Computed values

rock-salt PbS by PBEsol → theoretical band gap 0.2 eV [measured: band gap 0.41 eV (bulk)]
CaMnOS (Cmc21), (100) surface, 3.7 Å thick film by HISS (remark: not the ground state; doubtful: the cells may differ in a second way, such as a distortion that only some of them made, so their differences needn't come from the stated change) → theoretical band gap 3.3 eV
V3Ru4Zn (R-3m), (11-20) surface, 6.3 Å thick film by WC → theoretical band gap 0.0 eV
RbVBr3 (P63/mmc) by HSEsol → theoretical band gap 3.1 eV